Calculations on Tc on Si's site in β-Si3N4 [P63/m] (charge -2, spin 1/2, about C1 symmetry, nucleus: Si with 4 N at 1.64 to 1.77 Å, 3.03 Å from the atom with the most spin) with HSE06 (remark: the isotropic part lacks core polarization) yield a ²⁹Si HFC A_xx (principal value of smallest magnitude) of -11.3 MHz, a middle principal silicon-29 HFC value by magnitude of -13.2 MHz and a ²⁹Si principal hyperfine coupling constant of largest magnitude of -15.8 MHz.
Calculations on Ta on Si's site in 4H-SiC [P63mc] (4H polytype, charge 0, spin 1/2, on the quasi-cubic site of Si, about C1 symmetry, nucleus: Si with 4 C at 1.87 to 1.91 Å, 2.99 Å from the atom with the most spin) with HSE06 (remark: not fully relaxed; rough, as it's sensitive to the k-mesh; the isotropic part lacks core polarization) yield a ²⁹Si HFC A_xx (principal value of smallest magnitude) of -29.0 MHz, a middle principal silicon-29 HFC value by magnitude of -29.8 MHz and a ²⁹Si principal hyperfine coupling constant of largest magnitude of -32.2 MHz.
Calculations on Pt on Si's site next to Sb on Si's site in diamond cubic Si [Fd-3m] (charge 0, spin 1/2, about Cs symmetry, nucleus: Si with 1 Pt at 2.33 Å and 3 Si at 2.33 to 2.36 Å, 2.33 Å from the atom with the most spin) with HSE06 (remark: the isotropic part lacks core polarization) yield a ²⁹Si HFC A_xx (principal value of smallest magnitude) of -98.3 MHz, a middle principal silicon-29 HFC value by magnitude of -98.9 MHz and a ²⁹Si principal hyperfine coupling constant of largest magnitude of -173 MHz.